compound	space group	system	method	result
CoCaSi2O6	C2/c	-1% [010] uniaxial strain	PBEsol+U	net magnetic moment μ 0.30 μB/atom
Ni4Si3Ge	Pm	biaxially strained by -0.75% in the (010) plane	DFT-PBE	cell volume per atom 12.5 Å³ per atom